crystal, system, theory, remark, Bader charge on C at the site of attack [e], Bader charge of the double bond's other C [e], Bader charge of the fluorine from the molecule [e], Bader charge on the transferred H atom [e]
hydrogenated amorphous carbon (a-C:H) with 36% H (modelled as C96H54), "reaction C=C + HF → C(F)-CH of one molecule with one C=C bond, at one 1.34 Å bond picked for a low transition state, with the attacked C bonded to 3 C, and the double bond's other C to 1 H and 2 C at angles of 116° and 128° to the bond, at the transition state", r2SCAN+rVV10, the glass is a bond-switching model, -0.03, -0.06, -0.78, 0.31